DFT results

We ran r2SCAN on interfacial Cr in the Ir(111)/SiO2(0001) coincidence interface (crystalline SiO2, α-quartz structure, O-terminated) (preferred site, area per solute 0.83 nm², surface cell ratio 13:4, relative rotation 13.9°, residual SiO2 strain -0.4% / -0.4%) (remark: an idealized interface, with no sites tried inside the SiO2; the partner has distorted) and found that its solute-to-nearest-O distance for the Cr solute is 1.92 Å, its solute-to-nearest-Ir distance for the Cr solute is 2.62 Å, its Bader charge of the Cr solute is 1.59 e, its Hirshfeld magnetic moment of the Cr solute is 3.06 μB and its Cr solute Voronoi volume is 11.8 Å³.